Computed values

harmonic transition-state theory on r²SCAN+rVV10//rev-vdW-DF2 predicts that SiF₄(ads) → SiF₃(ads) + F(ads) on the Ir(100) surface (remark: the same calculation in rev-vdW-DF2 missed its lab check on barriers) has a log10 of the forward rate constant in s⁻¹ (200 °C) of 4.0, a log10 of the forward rate constant in s⁻¹ (300 °C) of 5.3, a log10 of the forward rate constant in s⁻¹ (400 °C) of 6.3, a log10 of the backward rate constant in s⁻¹ (300 °C, per site at unit coverages) of 5.6 and a log10 of the reaction probability per collision from the gas (300 °C) of -7.0.
harmonic transition-state theory on RPBE//rev-vdW-DF2 predicts that the reaction Rh(CH2CHCHCH2)(Cp)* → Rh(Cp)* + CH2CHCHCH2* on Rh(111) precovered with 10.2 O per nm² (surface cell area 1.57 nm²) (remark: an adsorbate's ring lies on the surface, and has nearly left its metal; DFT didn't follow the whole path; may be too fast, as any rise to the separated fragments isn't counted; the reactant is unbound in this method, so this means little) has a log10 of the forward rate constant in s⁻¹ (200 °C) of 13.0, a log10 of the forward rate constant in s⁻¹ (300 °C) of 13.1 and a log10 of the forward rate constant in s⁻¹ (400 °C) of 13.1.